When the reaction Hf(NMe2)4 → C8H23HfN4* + H* (by C-H scission; Hf(NMe2)4 = tetrakis(dimethylamido)hafnium) at a full inhibitor layer of ethanol (bound by EtOH → C2H5O* + ½ H2; 5.4 per nm²) on bare Co(0001) (1.47 nm² cell) is calculated with r²SCAN+rVV10 (remark: an unconfirmed saddle; the inhibitors move aside, over an unknown barrier), the Bader charge of the reacting Co atom at the transition state is 0.11 e, the Bader charge of the reacting C atom at the transition state is 0.28 e and the Bader charge of the reacting H atom at the transition state is -0.17 e.